First-principles data

HSE06 gives the neutral Ca vacancy (V(Ca)) in Ca1 Ga2 Pd4 Y1 (P-6m2, hexagonal) (32-atom supercell, referenced to the pure elements) (remark: doubtful: it includes the strain energy of another functional's geometry) an energy of formation of 3.18 eV.
HSE06 gives the neutral Ti vacancy (V(Ti)) (site 3 of 7) in Ge3 Si5 Ti7 W1 (Pm, monoclinic) (32-atom supercell, referenced to the pure elements) (remark: doubtful: it includes the strain energy of another functional's geometry) an energy of formation of 2.12 eV.
HSE06 predicts that a neutral H interstitial in La2Au6Al (P-3m1) (27-atom cell, from the pure elements) (remark: doubtful: it includes the strain energy of another functional's geometry) has an energy of formation of 1.28 eV.
rMS-RPBEl gives the neutral P vacancy (V(P)) (site 2 of 2) in P1 Pd2 (P31m, trigonal) (27-atom simulation cell, P-rich chemical potentials) (remark: doubtful: it includes the strain energy of another functional's geometry) an energy of formation of -0.27 eV.
r2SCAN-L predicts that the neutral Zr vacancy (V(Zr)) in Pd2 Si2 Zr1 (Cmc21, orthorhombic) (30-atom supercell, referenced to the pure elements) (remark: doubtful: it includes the strain energy of another functional's geometry) has an energy of formation of 2.99 eV.
N12 gives a neutral S vacancy in HfGaS (P4/nmm) (48-atom cell, from the pure elements) (remark: doubtful: it includes the strain energy of another functional's geometry) an energy of formation of 3.79 eV.
r2SCAN+rVV10 gives the neutral Sr vacancy (V(Sr)) in Ca1 Mo1 N4 Sr2 (Pmn21, orthorhombic) (32-atom supercell, referenced to the pure elements) (remark: doubtful: it includes the strain energy of another functional's geometry) an energy of formation of 6.12 eV.
PET-MAD-S 1.6 (machine-learned potential) gives the neutral Sc vacancy (V(Sc)) (site 1 of 5) in Hf1 Mg1 Sc14 (P4/mmm, tetragonal) (32-atom supercell, referenced to the pure elements) an energy of formation of 1.42 eV.
SevenNet-0 (machine-learned potential) predicts that neutral interstitial Cu (Cu(i)) in Cu2 Ga9 Sc3 (Immm, orthorhombic) (42-atom supercell, referenced to the pure elements) has an energy of formation of 0.32 eV.
HSE06 gives the neutral In vacancy (V(In)) (next to 1 As, 2 In and 3 Sb) in As1 In3 Sb2 (P1, triclinic) (36-atom supercell, referenced to the pure elements) (remark: doubtful: it includes the strain energy of another functional's geometry) an energy of formation of -0.02 eV.
PET-OMat-S (machine-learned potential) gives the neutral N vacancy (V(N)) (4-fold site) in Hf4 N5 (I4/m, tetragonal) (36-atom simulation cell, N-rich chemical potentials) an energy of formation of 3.04 eV.
r2SCAN+D3(BJ)-ATM gives a neutral N vacancy (next to 5 Ti and 1 V) in ZrTi4VN6 (P1) (36-atom cell, from the pure elements) (remark: doubtful: it includes the strain energy of another functional's geometry) an energy of formation of 3.03 eV.
r2SCAN predicts that a neutral K vacancy in K2SiH6 (P-3m1) (54-atom cell, from the pure elements) has an energy of formation of 3.33 eV.
r2SCAN+D3(BJ) gives a neutral In vacancy in Sc4IrCu2In (R-3m) (32-atom cell, from the pure elements) an energy of formation of 2.01 eV.
MACE-MPA-0 (machine-learned potential) predicts that the neutral Te vacancy (V(Te)) (site 4 of 4) in Au1 Ga1 Te2 (P1, triclinic) (32-atom supercell, referenced to the pure elements) (remark: doubtful: it includes the strain energy of another functional's geometry) has an energy of formation of 0.81 eV.
optB88-vdW gives the neutral W vacancy (V(W)) (next to 4 Mo and 4 W) in Mo2 Nb1 W3 (P4/mmm, tetragonal) (24-atom supercell, referenced to the pure elements) (remark: doubtful: it includes the strain energy of another functional's geometry) an energy of formation of 3.84 eV.